cubic molybdenum (Mo) (No. 229), free-standing 0.67 nm thick (110) film, 3 atomic layers, with 7.1 N atoms/nm² adsorbed in an ordered layer on the top face, 300 K, current along [1-1-1]; DFT (r2SCAN) (remark: not checked against measurements); ballistic conductance divided by width (G$_b$/W) 8.21 G₀/nm; G$_{ballistic}$/A 0.951 ×10¹⁵ S/m²; Sharvin conductance per unit area relative to the bulk value 0.790; σ/σ$_{bulk}$ (same constant τ) 0.523; ballistic conductance relative to the clean film along the same crystal direction 0.611
Ir (Fm-3m), free-standing 1.11 nm thick (111) film, 5 atomic layers, with 7.8 F atoms/nm² adsorbed in an ordered layer on the top face, 300 K, current along [1-21]; DFT (r2SCAN) (remark: not checked against measurements); G$_{ball}$/W (ΔE$_F$ = -0.2 eV) 21.7 G₀/nm; G$_{ball}$/W (ΔE$_F$ = -0.1 eV) 22.1 G₀/nm; G$_{ball}$/W (ΔE$_F$ = +0.1 eV) 20.3 G₀/nm; G$_{ball}$/W (ΔE$_F$ = +0.2 eV) 20.9 G₀/nm
Cu (Fm-3m), free-standing 0.72 nm thick (100) film, 4 atomic layers, 300 K, current along [001]; PBEsol on rescaled r2SCAN geometries (remark: not checked against measurements); G$_{ball}$/W (ΔE$_F$ = -0.2 eV) 9.53 G₀/nm; G$_{ball}$/W (ΔE$_F$ = -0.1 eV) 9.73 G₀/nm; G$_{ball}$/W (ΔE$_F$ = +0.1 eV) 10.8 G₀/nm; G$_{ball}$/W (ΔE$_F$ = +0.2 eV) 11.1 G₀/nm
cubic elemental rhodium (Rh) (No. 225), free-standing 0.67 nm thick (110) film, 5 atomic layers, with 9.8 Cl atoms/nm² adsorbed in an ordered layer on the top face, 300 K, current along [1-10]; DFT (r2SCAN) (remark: not checked against measurements; magnetic here, unlike the bulk, perhaps spuriously; functionals differ widely on its moments; the adsorbed atoms are so close that they probably repel and overlap); ballistic conductance divided by width (G$_b$/W) 14.7 G₀/nm; G$_{ballistic}$/A 1.69 ×10¹⁵ S/m²; Sharvin conductance per unit area relative to the bulk value 0.730; σ/σ$_{bulk}$ (same constant τ) 0.541; relative contribution of the majority spin channel to the total ballistic conductance 57 %; ballistic conductance relative to the clean film along the same crystal direction 1.09
hexagonal elemental ruthenium (Ru) (No. 194), free-standing 1.07 nm thick (0001) film, 5 atomic layers, with 7.9 F atoms/nm² adsorbed in an ordered layer on the top face, 300 K, current along [1-100]; RPBE on rescaled r2SCAN geometries (remark: not checked against measurements); ballistic conductance divided by width (G$_b$/W) 20.2 G₀/nm; G$_{ballistic}$/A 1.45 ×10¹⁵ S/m²; Sharvin conductance per unit area relative to the bulk value 1.05; σ/σ$_{bulk}$ (same constant τ) 0.783; ballistic conductance relative to the clean film along the same crystal direction 0.847
cubic nickel monoaluminide (NiAl) (No. 221), free-standing 1.82 nm thick (110) film, 9 atomic layers, with 8.6 N atoms/nm² adsorbed in an ordered layer on the top face, 300 K, current along [1-10]; DFT (r2SCAN) (remark: not checked against measurements; the adsorbed layer is unstable against desorbing as molecules); G$_{ball}$/W (ΔE$_F$ = -0.2 eV) 13.6 G₀/nm; G$_{ball}$/W (ΔE$_F$ = -0.1 eV) 13.2 G₀/nm; G$_{ball}$/W (ΔE$_F$ = +0.1 eV) 13.4 G₀/nm; G$_{ball}$/W (ΔE$_F$ = +0.2 eV) 13.6 G₀/nm